{"formula": "Si(100)-(2×1), with one Cl on each dimer atom", "case": "etch step (*Si)2(*SiCl)SnCl + Cl2(g) → (*Si)2SnCl2 + *SiCl2 (Cl2 breaking the Sn-Si dimer bond; Sn in place of the reacting Si atom), 1.18 nm² cell", "xc": "HSE06-D3(BJ)//r²SCAN+rVV10", "remark": "not checked against measurements; other bonds change too; the product isn't quite the equation's", "product energy minus the sum of the isolated reactant energies [eV]": -1.64}
{"formula": "SiCH3* → CH3* + Si*, Al/Cu-terminated η2-CuAl(001), axes b < c < a", "xc": "optB88-vdW//rev-vdW-DF2", "remark": "not checked against measurements", "reaction energy at infinite separation of the adsorbed species [eV]": -0.23}
{"formula": "HCHO* → CH2* + O* on Mo(110) already carrying 12.5 × 10¹⁴ CO/cm²", "case": "simulation cell of 1.12 nm² in the surface plane", "xc": "RPBE//rev-vdW-DF2", "remark": "not checked against measurements", "reaction energy at infinite separation of the adsorbed species [eV]": -1.03}
{"formula": "a-Al2SiO5", "case": "reaction Al-O + H2 → Al-H + H-O of one molecule with one Al-O bond, one typical bond, r = 1.74 Å, θ(Al–O–Al) = 100°/129° to it, nearest neighbors of attacked Al: 4 O, of leaving O: 3 Al", "xc": "rev-vdW-DF2 on r²SCAN+rVV10 geometries", "remark": "the same calculation in r2SCAN+rVV10 missed its lab check on reaction energies; a learned potential made the glass; other bonds change too; the search is unsure in glasses with a metal; the attacked bond doesn't fully break", "overall reaction energy from the free gas molecule and guest-free glass to the product (negative if downhill) [eV]": 2.20}